Computed values

LaPdCu2 (Pmma, No. 51)
functional: r2SCAN+rVV10
bulk modulus: 100 GPa